Calculated properties

| formula | case | functional | remark | Zn 2p3/2 core-level shift with respect to the substrate line [eV] |
|---|---|---|---|---|
| hydroxylated wurtzite ZnO(0001) with a bridging OH density of 5.6 × 10¹⁴ cm⁻² | surface Zn atom (bonded to 3 O, and to F of the adsorbate; 1.4 Å below the adsorbate-free surface's top heavy atom; one of 2 alike) beside reacted NF3 (split into NO (with O from the slab, on O) and 3 × F (on Zn)), adsorbed at an areal density of 0.92/nm² | PBEsol ΔSCF on r2SCAN+rVV10 geometries | its lab check passed, but had no case like this; the slab has an unscreened polarization field; the slab's own field lowers the top's lines by roughly 0.2 eV against the substrate's; other products may be lower | 0.30 |